DFT results

unsupported 10-cation-layer (110) film of zinc-blende GaN (space group F-43m), indexed on a 4.5 × 4.5 × 4.5 Å cell, 2×2 cell, with 6 H2O taken up on each face per 57 Å² cell by one-shot HSE06 on r2SCAN+rVV10 orbitals and geometries (remark: not checked against measurements) => relative energy (bulk P63mc wurtzite plus free H<sub>2</sub>O at 0 K set to zero) -141.4 meV per cation, polymorph energy of the parent crystal versus bulk wurtzite (P63mc) 17.9 meV per cation